r²SCAN+rVV10 with HSE06 band edges run on PtTeSe on Bi2Te2Se (remark: this method failed a lab check: barrier for holes) finished: E_v(Bi₂Te₂Se) - E_v(PtTeSe) = -0.032 eV
r²SCAN+rVV10 with HSE06 band edges run on 2D heterostructure GeBi₂Te₄/Sb₂Te₂Se (remark: this method failed a lab check: barrier for holes) finished: E_v(Sb₂Te₂Se) - E_v(GeBi₂Te₄) = 0.131 eV